DFT results

* the gas-phase dissociation ScH(NHMe)2 → Sc(NHMe)2 + H: PBE0-D3(BJ)//ωB97X-D3(BJ) (remark: not checked against measurements) D_0 3.02 eV
* gas-phase dissociative ionization e⁻ + AlH2(NEtMe) → AlH2 + NEtMe⁺ (rearranged) + 2 e⁻: ωB97M-V//ωB97X-D3(BJ) (remark: not checked against measurements) thermochemical reaction threshold ΔE(0 K) 9.27 eV